First-principles data

r2SCAN+rVV10 predicts that a surface Si atom (bonded to 3 Ge, and to F of the adsorbate; 0.5 Å below the adsorbate-free surface's top heavy atom) beside reacted SiF4 (split into F3Si (on Ge) and F (on Si)) on bare Si0.5Ge0.5(100) in the p(2×2) buckled-dimer reconstruction (at a coverage of 0.82/nm²) (remark: one random arrangement of the alloy; other products may be lower) has a minimum bond distance r_min(Si–Ge) of 2.40 Å, a largest bond length d(Si–Ge) of 2.45 Å and a r(Si_surf–F_ads) of 1.61 Å.